r²SCAN+D4 gives Bi2Se (P-3m1) a net magnetization of 0.00 μ_B/atom. HSE gives AlSiTe (R-3m) a net magnetization of 0.00 μ_B/atom. HSE gives C40 WSi2 a net magnetization of 0.00 μ_B/atom. PBE0 gives WO2F (I4/mcm) a net magnetization of 0.00 μ_B/atom.